a-InGaZnO₄ (cooling rate 3 K/ps), O atom (bonded to 3 In; to 3 In and 1 Ga without the defect; 2.63 Å from the defect) at an O vacancy (charge +2; the missing O was bonded to 1 In, 1 Ga and 1 Zn; nearest metals Zn at 2.2 Å, Ga at 2.5 Å, In at 2.7 Å, Ga at 3.2 Å and In at 3.4 Å) by DFT-r2SCAN (remark: such values missed their lab check; a learned potential made the glass) => quadrupole coupling C_Q of ¹⁷O 4.20 MHz, field-gradient asymmetry η 0.57